## N-vacancy defect near the interface between SiO2 and GaN(1-100), 4.4 Å into the GaN from interface 2, site bonded to 4 Ga
HSE06 results
remark: one site in one model; shallow levels aren't counted
stable charge state at the VBM of GaN: 3 e
favored charge state under n-type-limit conditions, E_F = E_C of GaN: -1 e